DFT results

| crystal | case | functional | remark | infrared intensity gained (per cell, as that of one line of the same height) [km/mol] |
|---|---|---|---|---|
| otherwise H-covered Si(110) | gain peak (mostly the umbrella of CH3 bonded to Si) in the infrared difference spectrum (after less before, reacting groups only, field normal to the surface, 20 cm-1 line width) of the step Ga(CH3)3(g) → Ga(CH3)2* + CH3* (at two bonded surface atoms (bare Si and bare Si)), 1.3 nm² cell | r2SCAN+rVV10 | not checked against measurements; the product may have lower forms | 4.9 |